compound	symmetry	method	result
orthorhombic TiRuO<sub>4</sub>	Cmmm, No. 65	r²SCAN	absorption of a small sphere in water (400 to 700 nm) 9.4 μm²/μm³; absorption of a small sphere in water (700 to 1350 nm) 3.5 μm²/μm³
triclinic C<sub>20</sub>H<sub>14</sub>CuN<sub>10</sub>O<sub>14</sub>S<sub>4</sub>	P-1, No. 2	r2SCAN+rVV10	mean Bader basin volume (Cu) 9.3 Å³; mean Bader basin volume (C) 8.9 Å³; mean Bader basin volume (O) 16.3 Å³; mean Bader basin volume (N) 9.3 Å³; mean Bader basin volume (H) 6.0 Å³; mean Bader basin volume (S) 24.6 Å³